DFT results

We ran r2SCAN+rVV10 on Y6CaSe8 (Fm-3m) (remark: doubtful) and found that its electronic DOS in a window of about ±0.4 eV centered on the Fermi energy is 0.401 states/eV per atom.

When SrNb7O9 (P4/mmm) is calculated with PBEsol, the electronic DOS in a window of about ±0.4 eV centered on the Fermi energy is 0.290 states/eV per atom.